When MgZnO2 (Pmc21) with Ge on 6.25% of the Mg sites (1.3×10²¹ cm⁻³) (ordered alloy, periodic array of neutral dopants, at the undoped r2SCAN lattice, no spin-orbit coupling) is calculated with HSE06 on r2SCAN geometries (remark: not checked against measurements; the valence band edge is ill-defined), the computed mean energy of the lowest impurity band in the gap (above the valence band edge) is 0.15 eV, the computed bottom of the lowest impurity band in the gap (above the valence band edge) is 0.07 eV, the computed top of the lowest impurity band in the gap (above the valence band edge) is 0.24 eV, the filling of the lowest impurity band in the gap is 100 %, the share on Ge of the lowest impurity band in the gap is 0.0 % and the share on Ge's neighbors of the lowest impurity band in the gap is 22 %. We ran rev-vdW-DF2 on a single niobium atom substituted into the copper lattice 5.4 Å beneath the (100) face (remark: this method missed its lab check on pure metals) and found that its substitution energy (Nb taken from solid Nb, Cu returned to solid Cu) is 1.10 eV. When F_i in GaAl3P4 (space group P-43m) (atomically ordered alloy) is calculated with r2SCAN with HSE06 band edges (remark: a lower state may be missing), the transition level above valence band (+1/-1) is 0.47 eV and the transition level below conduction band (+1/-1) is 1.84 eV. We ran HSE06 on a Ga-site vacancy close to the Al2SiO5/GaN(0001) interface (4.1-Å depth in GaN relative to interface 2, (000-1) (N-polar) GaN face adjoining Al2SiO5, bonded to 4 N atoms) (remark: one site in one model; this method missed its lab check) and found that its isotropic N-14 hyperfine coupling of the atom with the most spin (charge state -1) is 19.2 MHz. We ran r2SCAN+rVV10 on the reaction MoOCl4 → MoOCl3* + Cl* (dissociative adsorption) on unpassivated Ta(110) surface (A = 1.23 nm² per surface cell) (remark: not checked against measurements; other bonds change too) and found that its reaction energy (from the separated reactants to the product) is -9.43 eV. When an ordered monolayer of the sulfonic acid C12H26O3S (R-SO3H → RSO3* + H*, R = dodecyl, H* on a surface anion) on bare monoclinic ZrO2(001) (3.73 molecules per nm², 1 per cell) is calculated with optB88-vdW on rev-vdW-DF2 geometries (remark: not checked against measurements; the surface may rebuild to a lower form), the reaction energy per molecule (from the uncoated surface and the gas, negative if favourable) is -4.21 eV. When a surface O atom (bonded to H and Hf, and to Ir of the adsorbate; 0.1 Å above the adsorbate-free surface's top heavy atom) beside the adsorbed product of the step O-H* + Ir(acac)3 → O-Ir(acac)2* + Hacac on hydroxylated monoclinic HfO2(-111), with 2.3 terminal OH and 2.3 bridging OH per nm² (coverage 0.76 per nm²) is calculated with r2SCAN on r2SCAN+rVV10 geometries (remark: the product may have lower forms), the Bader charge of O (ground state) is -1.24 e and the Bader charge of O (with the core hole, counting its charge) is -0.82 e. We ran r²SCAN on an In atom (bonded to 5 O; 3.80 Å from the defect) at interstitial H (charge -1; as H on metal; nearest metals In at 1.8 Å, In at 1.8 Å, Ga at 3.0 Å, Ga at 3.1 Å and In at 3.3 Å) in a-InGaO (In:Ga = 2:1) (remark: not checked against measurements; a learned potential made the glass; usually not the lowest form at this charge; without the cell's charged background, about 0.2 eV higher per unit of positive charge; with the core hole its sign may differ) and found that its initial-state In 1s binding-energy shift (relative to its element's mean in the defect-free film) is 0.23 eV and its initial-state In 1s binding-energy shift (relative to the same atom without the defect) is -0.09 eV.